Simulation summary

| compound | space group | method | theoretical bandgap energy [eV] | experiment |
|---|---|---|---|---|
| Tl2CdGeTe4 | I-42m, No. 121 | HSE | 0.98 | - |
| Li2AgBiO4 | C2/m, No. 12 | r²SCAN | 0.61 | - |
| Sb3S2Cl5 | I-43m | HSE | 2.60 | - |
| BaAgAs | P63/mmc, No. 194 | HSE | 0.61 | - |
| Li6O(O2)2 | P31m, No. 157 | HSE | 4.53 | - |
| SrCeO3 | Pnma | HSE | 4.22 | - |
| calcite-type AlBO3 | - | DD-r2SCANH | 10.12 | - |
| Gd5NiPb3 | P63/mcm, No. 193 | r²SCAN | 0.00 | - |
| CaCuO2 | P4/mmm | r²SCAN | 0.00 | band gap 1.5 eV |
| P2ICl7 | P21, No. 4 | r2SCAN+D4 | 2.39 | - |
| Ni5V2O10 | C2/m, No. 12 | HSE | 1.86 | - |
| Bi2InSe4Cl | C2/m | HSE | 1.69 | - |